DFT-r2SCAN run on Ca2Si3GeO10 in P-1 finished: average high-frequency dielectric constant = 3.177, isotropically averaged refractive index n(λ → ∞) = 1.782
DFT-r2SCAN run on In2SnGeTe4 in P2/m, monoclinic finished: DOS near E_F (about ±0.2 eV) = 0.404 states/eV per atom, VRH shear modulus G = 17.95 GPa, modulus of elasticity (Hill average) = 47.68 GPa, ν_H = 0.329, speed of sound (longitudinal, polycrystalline) = 3.294 km s⁻¹, polycrystalline transverse sound velocity = 1.665 km s⁻¹
DFT-r2SCAN run on Zn2BC2 in I4/mmm, tetragonal finished: atomic volume = 10.6 Å3/atom
DFT (LDA) run on Ta2V2CN3 in Pm (remark: doubtful: it includes the strain energy of another functional's geometry) finished: ΔE_f = -1.21 eV atom⁻¹